Computed values

At the r²SCAN level, LaNaO7Ta2 (space group Ima2) shows a calculated band gap of 2.36 eV. According to r²SCAN, Ca5Ga2 (space group C2/c) has a formation energy of -0.34 eV per atom. According to a fit to the RPA's screening (on r2SCAN's bands), B2AsP (space group I-42d) has an inverse range of the screening of 1.39 Å⁻¹. At the HSE06+D3 level, MnMo17S36 (space group Amm2) shows a formation energy of -0.91 eV per atom.